Calculated properties

LiLaIn6 in P4/mmm | r²SCAN | frequency of the lowest Γ-point optical mode (negative values denote imaginary frequencies) 49.94 cm⁻¹
barium niobium tin oxide Ba₂NbSnO₆ in I4/m | MACE-MPA-0 (machine-learned potential) | frequency of the lowest Γ-point optical mode (negative values denote imaginary frequencies) 48.48 cm⁻¹
niobium diarsenide in I4/mmm | SevenNet-l3i5 (machine-learned potential) (remark: doubtful: it relaxed to a cell whose proportions differ from the given one's by over 8%) | frequency of the lowest Γ-point optical mode (negative values denote imaginary frequencies) 105.0 cm⁻¹
BAlPSb in P3m1 | LDA | frequency of the lowest Γ-point optical mode (negative values denote imaginary frequencies) 90.68 cm⁻¹